Computed values

With scalar-relativistic MP2, we obtain for a two-atom system of uncharged Sb and W in free space (head-on impact, CM-frame energies, lowest electronic state obtained) (remark: not checked against measurements; lacks spin-orbit coupling, which matters here) a distance of closest approach r0 at E = 1 eV of 1.994 angstrom, a distance of closest approach r0 at E = 3 eV of 1.911 angstrom, a distance of closest approach r0 at E = 10 eV of 1.749 angstrom, a distance of closest approach r0 at E = 30 eV of 1.534 angstrom and a distance of closest approach r0 at E = 100 eV of 1.250 angstrom.
Calculations on a two-atom system of uncharged Ge and Mo in free space (head-on impact, CM-frame energies, lowest electronic state obtained) with scalar-relativistic PBE0 (remark: not checked against measurements) yield a distance of closest approach r0 at E = 1 eV of 1.860 angstrom, a distance of closest approach r0 at E = 3 eV of 1.763 angstrom, a distance of closest approach r0 at E = 10 eV of 1.585 angstrom, a distance of closest approach r0 at E = 30 eV of 1.367 angstrom, a distance of closest approach r0 at E = 100 eV of 1.094 angstrom and a distance of closest approach r0 at E = 300 eV of 0.846 angstrom.
With scalar-relativistic ωB97M-V, we obtain for a two-atom system of uncharged As and Tc in free space (head-on impact, CM-frame energies, lowest electronic state obtained) (remark: not checked against measurements) a distance of closest approach r0 at E = 1000 eV of 0.623 angstrom and a distance of closest approach r0 at E = 3000 eV of 0.4499 angstrom.
With scalar-relativistic MP2, we obtain for a two-atom system of uncharged Kr and Tl in free space (head-on impact, CM-frame energies, lowest electronic state obtained) (remark: not checked against measurements; lacks spin-orbit coupling, which matters here) a distance of closest approach r0 at E = 1 eV of 2.545 angstrom, a distance of closest approach r0 at E = 3 eV of 2.234 angstrom, a distance of closest approach r0 at E = 10 eV of 1.875 angstrom, a distance of closest approach r0 at E = 30 eV of 1.556 angstrom and a distance of closest approach r0 at E = 100 eV of 1.231 angstrom.